[r²SCAN] Li4P [R-3m]: magnetic moment per atom = 0.00 μB/atom
[r²SCAN] Y2IrH2 [I4/mmm, No. 139] (remark: the magnetic order is undecided): magnetic moment per atom = 0.02 μB/atom
[r2SCAN+rVV10] CaLuTe2 [R-3m, No. 166]: magnetic moment per atom = 0.00 μB/atom
[r²SCAN] K2Lu3O(PO4)3 [P63/m]: magnetic moment per atom = 0.00 μB/atom
[r2SCAN+rVV10] Sr2Bi3Sb3 [P4mm, No. 99]: magnetic moment per atom = 0.00 μB/atom
[r2SCAN+rVV10] Be(OH)2 [P-3m1, No. 164]: magnetic moment per atom = 0.00 μB/atom
[r²SCAN] A15 Zr3Sn [Pm-3n]: magnetic moment per atom = 0.23 μB/atom
[r2SCAN+rVV10] Li2Br3O2(ClO2) [Cm, No. 8]: magnetic moment per atom = 0.00 μB/atom
[r²SCAN] KI3Br2 [P21/m]: magnetic moment per atom = 0.00 μB/atom
[GGA-PBEsol] Cs2U2O7 [C2/m, No. 12]: magnetic moment per atom = 0.00 μB/atom
[r2SCAN+rVV10] Ba2NiIrI [P-6m2, No. 187]: magnetic moment per atom = 0.00 μB/atom
[HSE] Ba2PtO [I4/mcm, No. 140]: magnetic moment per atom = 0.00 μB/atom
[r²SCAN] Sm4O4S3 [Amm2] (remark: 4f moments left out): magnetic moment per atom = 0.00 μB/atom
[r2SCAN+rVV10] Cs2LiTl2Cl5 [I-4m2, No. 119]: magnetic moment per atom = 0.00 μB/atom
[r²SCAN] SrNi2Si [P63/mmc, No. 194]: magnetic moment per atom = 0.00 μB/atom
[r2SCAN+rVV10] 3R-ZrCl2 [R3m, No. 160]: magnetic moment per atom = 0.00 μB/atom
[r²SCAN] In4Nb2O7 [P-3m1]: magnetic moment per atom = 0.00 μB/atom
[GGA-PBE] PtThTe [P4/nmm]: magnetic moment per atom = 0.00 μB/atom
[r²SCAN] HfRhPdGa [F-43m, No. 216]: magnetic moment per atom = 0.00 μB/atom
[r²SCAN] HoMgIn [P-62m, No. 189] (remark: 4f moments left out): magnetic moment per atom = 0.00 μB/atom
[r²SCAN] Li2Al2SiS6 [Fdd2, No. 43]: magnetic moment per atom = 0.00 μB/atom
[r²SCAN] Cu2SiS3 [Imm2, No. 44]: magnetic moment per atom = 0.00 μB/atom
[r²SCAN] ThIr2Si2 [I4/mmm]: magnetic moment per atom = 0.00 μB/atom
[r²SCAN] Be4PdO5 [P42/mmc, No. 131]: magnetic moment per atom = 0.00 μB/atom
[r2SCAN+rVV10] CsCu2O(OH) [Cm]: magnetic moment per atom = 0.00 μB/atom
[r2SCAN+D4] YO(OH) [P21/m, No. 11]: magnetic moment per atom = 0.00 μB/atom
[rev-vdW-DF2] SO2Cl2 [Fdd2, No. 43]: magnetic moment per atom = 0.00 μB/atom
[r²SCAN] Bi2Po [P-3m1, No. 164]: magnetic moment per atom = 0.00 μB/atom
[r²SCAN] RbMoO3(OH) [P1, No. 1]: magnetic moment per atom = 0.00 μB/atom
[r²SCAN] BiCl3 [P63/m, No. 176]: magnetic moment per atom = 0.00 μB/atom
[GGA-PBE] KPt2 [Fd-3m, No. 227]: magnetic moment per atom = 0.00 μB/atom
[GGA-PBEsol] Tl2Ga2Te3 [R-3m, No. 166]: magnetic moment per atom = 0.00 μB/atom